Calculated properties

the first intermediate in the aqueous cleavage of the Si-O bond of Si(OH)F2-OH by H3PO4 (3 further explicit waters, etchant at 1 mol/L, associative path; at this point: adduct) was studied in ωB97M-V/SMD//B3LYP-D4, where its Si(central)–O(leaving) Wiberg index equals 0.69, its IAO-derived charge of the silicon center equals 1.98 e and its IAO atomic charge on the departing O atom equals -0.88 e.